crystal, case, theory, remark, result
methylated amorphous SiO2 with 2.8 Si-CH3/nm² and 1.4 OH/nm² (model of SiOCH), "H2 adsorbed on a full inhibitor layer of butyl(dimethylamino)dimethylsilane (bound by SiMe2(nBu)(NMe2) + H* → SiC6H15* + C2H7N; 0.7 per nm²), 1.45 nm² of surface per supercell", transition-state theory on HSE06-D3(BJ)//r2SCAN+rVV10, r2SCAN+rVV10 missed its lab check on layers' densities and losses; one patch of a glass that a learned potential made; the slab may have a lower form, log10 of the rate constant of molecular desorption in s⁻¹ (150 °C) 11.1; log10 of the rate constant of molecular desorption in s⁻¹ (250 °C) 11.0; log10 of the rate constant of molecular desorption in s⁻¹ (350 °C) 10.9; log10 of the rate constant of molecular desorption in s⁻¹ (450 °C) 10.9
bare Ru(0001), "tricarbonyl(trimethylenemethane)ruthenium adsorbed on a full inhibitor layer of trimethoxy(propyl)silane (bound by Si(nPr)(OMe)3 → SiC6H15O3* + ½ H2; 1.9 per nm²), 1.57 nm² cell", transition-state theory on optB88-vdW//r2SCAN+rVV10, not checked against measurements; with estimated vibrations, log10 of the rate constant of molecular desorption in s⁻¹ (150 °C) 11.1; log10 of the rate constant of molecular desorption in s⁻¹ (250 °C) 12.4